{"compound": "gaseous VO(OMe)3⁺", "system": "doublet, cation of: trimethoxooxovanadium", "method": "ωB97X-D3(BJ)", "Hirshfeld atomic charge of V [e]": 0.70, "charge from Hirshfeld population analysis on the lone O bound to the central V [e]": -0.24, "minimum Hirshfeld charge of any OMe ligand [e]": 0.07, "maximum methoxo ligand charge (Hirshfeld) [e]": 0.41, "V Hirshfeld spin population": -0.04, "Hirshfeld atomic spin population of the lone oxygen atom on the central vanadium": 0.00}
{"compound": "gaseous VBr2", "system": "name: vanadium dibromide", "method": "ωB97X-D3(BJ)", "Hirshfeld atomic charge of V [e]": 0.42, "Hirshfeld charge per Br atom [e]": -0.21, "V Hirshfeld spin population": 2.98, "unpaired spin population on each bromine from Hirshfeld analysis": 0.01}
{"compound": "gaseous V(O)H⁻", "system": "quartet, anion of: hydridooxovanadium", "method": "ωB97X-D3(BJ)", "Hirshfeld atomic charge of V [e]": -0.20, "Hirshfeld atomic charge of O [e]": -0.53, "Hirshfeld atomic charge of H [e]": -0.27, "V Hirshfeld spin population": 3.07, "O Hirshfeld spin population": -0.10, "H Hirshfeld spin population": 0.02}
{"compound": "gaseous VS2", "system": "name: vanadium disulfide", "method": "ωB97X-D3(BJ)", "Hirshfeld atomic charge of V [e]": 0.49, "Hirshfeld charge per S atom [e]": -0.25, "V Hirshfeld spin population": 1.38, "unpaired spin population on each sulfur from Hirshfeld analysis": -0.19}